DFT results

Compound, Case, Functional, Remark, ΔE_seg of the lowest-energy segregation site vs. the most stable bulk Al site (negative = favourable) [eV]
H at the Σ5 (210)[001] symmetric tilt grain boundary in fcc Al, 1.12 solute atoms per nm², DFT (PBEsol), the same calculation in r2SCAN missed its lab check, -0.29